Computed values

Calculations on an O atom (bonded to 3 In and 1 Ga; 2.81 Å from the defect) at an O vacancy holding two H (charge 0; as two H on metals; the missing O was bonded to 2 In and 1 Zn; nearest metals In at 2.0 Å, In at 2.4 Å, Zn at 3.2 Å, Ga at 3.3 Å and Ga at 3.6 Å) in InGaZnO4 in the amorphous state with r2SCAN meta-GGA (remark: not checked against measurements; a learned potential made the glass; with the core hole its sign may differ) yield an initial-state O 1s binding-energy shift (relative to its element's mean in the defect-free film) of 0.11 eV and an initial-state O 1s binding-energy shift (relative to the same atom without the defect) of -0.01 eV.